Calculated properties

crystal; system; theory; remark; result
a-In–Ga–Zn–O with cation ratio In:Ga:Zn = 1:1:2; "O atom (bonded to 1 Ga and 2 Zn; 2.87 Å from the defect) at interstitial H (charge +1; as a hydroxyl; nearest metals Zn at 2.2 Å, Zn at 2.5 Å, Zn at 2.5 Å, In at 2.7 Å and Zn at 3.1 Å)"; HSE06 on r2SCAN geometries; "such values missed their lab check; a learned potential made the glass"; ¹⁷O C_Q 6.51 MHz
Mg on Si's site in free-standing monolayer MoSi2N4; -; r2SCAN+rVV10+SOC; such values missed their lab check; "trap level Et − Ev (0/−) 0.43 eV; trap depth Ec − Et (0/−) 1.47 eV; CTL (0/-1) w.r.t. vacuum -5.05 eV"